Formula & Space group & Method & Remark & Magnetic moment [μB/atom] \\
\hline
AgNi2TeO6 & P1, triclinic & r2SCAN+U & - & 0.10 \\
Ba3Si6O12N2 & P-3, trigonal & DFT-HSE06 & - & 0.00 \\
monoclinic Gd2W3O12 & - & DFT-r2SCAN & the magnetic order is undecided & 0.82 \\
LiSb3O8 & P21/c, monoclinic & DFT-r2SCAN & - & 0.00 \\
Sc2InSn3 & I41/amd, tetragonal & DFT-r2SCAN & - & 0.00 \\
Ag2GeTe3 & Imm2, orthorhombic & r2SCAN+rVV10 & - & 0.00 \\
Ti4GaAlN2 & P-6m2, hexagonal & DFT-r2SCAN & - & 0.00 \\
SrSi2O5 & C2/c, monoclinic & DFT-r2SCAN & - & 0.00 \\